tungsten (110) surface with an ordered (2×1) oxygen adlayer in three-fold hollows at half-monolayer coverage, reaction Ru(tmm)(CO)3 → Ru(tmm)(CO)2* + CO* (Ru(tmm)(CO)3 = tricarbonyl(trimethylenemethane)ruthenium), 1.13 nm² supercell by optB88-vdW//r²SCAN+rVV10 (remark: not checked against measurements) => E(adsorbed products) − E(separated reactants) -0.97 eV
bare Ru(0001), reaction HfCl4 → HfCl3* + Cl* at a full inhibitor layer of butyltrihydroxysilane (bound by Si(nBu)(OH)3 → SiC4H11O3* + ½ H2; 5.1 per nm²), less one molecule per cell,, 1.57 nm² cell by optB88-vdW//r²SCAN+rVV10 (remark: not checked against measurements; the reference layer relaxed to a lower form) => E(adsorbed products) − E(separated reactants) -1.43 eV
Pt (111), bare, reaction Hf(NMe2)4 → C8H23HfN4* + H* (by C-H scission; Hf(NMe2)4 = tetrakis(dimethylamido)hafnium) at a full inhibitor layer of acetic acid (bound by AcOH → C2H3O2* + ½ H2; 7.2 per nm²), less one molecule per cell,, 1.67 nm² supercell by r²SCAN+rVV10 (remark: not checked against measurements; a product has no bond to the surface, and might desorb) => E(adsorbed products) − E(separated reactants) 0.01 eV
bare TaN(100), cubic phase, distorted, reaction Hf(NMe2)4 → C8H23HfN4* + H* (by C-H scission, on the surface's metal atoms; Hf(NMe2)4 = tetrakis(dimethylamido)hafnium) at a full inhibitor layer of (dimethylamino)trimethylsilane (bound by SiMe3(NMe2) → SiC5H14N* + ½ H2; 1.9 per nm²), less one molecule per cell,, 1.54 nm² supercell by rev-vdW-DF2//r²SCAN+rVV10 (remark: not checked against measurements; its electronic state is in doubt; no path to this product was searched; the ideal slab's distortion is peculiar to this cell) => E(adsorbed products) − E(separated reactants) -1.26 eV
amorphous HfO₂ with 6.7×10¹⁴ OH/cm², reaction [C7H5O2]* + HfCl4 → Cl* + [C7H5O2]HfCl3* at a full inhibitor layer of benzoic acid (bound by PhCOOH + OH* → C7H5O2* + H2O; 5.0 per nm²), less one molecule per cell,, 1.19 nm² supercell by rev-vdW-DF2//r²SCAN+rVV10 (remark: not checked against measurements; in the adsorbed product the ligand only bridges to the surface; one patch of a glass that a learned potential made; other bonds change too) => E(adsorbed products) − E(separated reactants) -0.06 eV
wurtzite-structure (B4) CoO(0001) with 5.7 bridging OH per nm², standing in for the native oxide of cobalt, reaction Mo(C6H6)2 → Mo(C6H6)* + C6H6, 1.40 nm² supercell by r²SCAN+rVV10 (remark: not checked against measurements; a structure isn't fully relaxed) => E(adsorbed products) − E(separated reactants) -0.35 eV, reaction energy from the separated reactants to the separated products -0.33 eV
bare TiN(100), reaction C5H9O2* → C4H9* + CO2 at a full inhibitor layer of pivalic acid (bound by tBuCOOH → C5H9O2* + ½ H2; 3.9 per nm²), 1.78 nm² cell by r²SCAN+rVV10 (remark: this method missed its lab check on layers' densities and losses; the path was followed in a higher electronic state) => reaction energy ΔE, products in the adsorbed state 2.62 eV, product desorption energy 0.22 eV
amorphous Al₂O₃ with 7.2 OH nm⁻² after the reaction O-H* + MoOF₄ → O-MoOF₃* + HF, reaction MoOF3* + H2 → MoHF3(OH)*, 1.11 nm² supercell by optB88-vdW//r²SCAN+rVV10 (remark: not checked against measurements; one patch of a glass that a learned potential made; the slab has a lower form) => E(adsorbed products) − E(separated reactants) 1.04 eV
amorphous SiO₂ with 4.1×10¹⁴ OH/cm², reaction [C7H5O2]* + Ru(tmm)(CO)3 → [C7H5O2]Ru(tmm)(CO)2* + CO (Ru(tmm)(CO)3 = tricarbonyl(trimethylenemethane)ruthenium) at a full inhibitor layer of benzoic acid (bound by PhCOOH + OH* → C7H5O2* + H2O; 3.4 per nm²), less one molecule per cell,, 1.45 nm² supercell by ωB97M-V//r²SCAN+rVV10 (remark: not checked against measurements; one patch of a glass that a learned potential made; the slab has a lower form) => E(adsorbed products) − E(separated reactants) 0.33 eV, reaction energy from the separated reactants to the separated products 0.46 eV
amorphous Si₃N₄, surface groups: 4.3 NH₂/nm² + 4.3 NH/nm², reaction Ru(acac)2(CO)2 → RuC12H14O6* (in which the surface's Si-N bond parts; Ru(acac)2(CO)2 = bis(acetylacetonato)dicarbonylruthenium), 2.33 nm² supercell by optB88-vdW//r²SCAN+rVV10 (remark: not checked against measurements; its edge-sharing tetrahedra may be unusually reactive; one patch of a glass that a learned potential made; the slab has a lower form) => E(adsorbed products) − E(separated reactants) -1.05 eV
bare Co(0001), reaction Ru(PhEt)(Et-chd) → Ru(PhEt)* + Et-chd* (Ru(PhEt)(Et-chd) = (1-ethyl-1,4-cyclohexadiene)(ethylbenzene)ruthenium), 1.47 nm² cell by optB88-vdW//r²SCAN+rVV10 (remark: not checked against measurements) => ΔE, separated reactants → adsorbed products, annealed surface -3.12 eV
2×1-reconstructed Si(100) with both atoms of each dimer terminated by one H apiece, reaction Si-H* + NiCp2 → Si-Ni(C5H5)* + CpH (NiCp2 = bis(cyclopentadienyl)nickel), 1.18 nm² supercell by optB88-vdW//r²SCAN+rVV10 (remark: not checked against measurements) => E(adsorbed products) − E(separated reactants) -0.48 eV, reaction energy from the separated reactants to the separated products -0.42 eV